Computed values

crystal	symmetry	system	method	result
SrTa18Mo16As4	P4/mmm	no spin	r2SCAN+rVV10	mass per unit volume 12.60 g/cm3; crystal binding energy relative to isolated atoms 6.97 eV/atom; density of states at the Fermi level 0.547 per eV per atom
AgAl4O7	C2/m	-	DFT-PBEsol	mass per unit volume 4.35 g/cm3; signed distance to the hull of all other phases (positive above) 83 meV/atom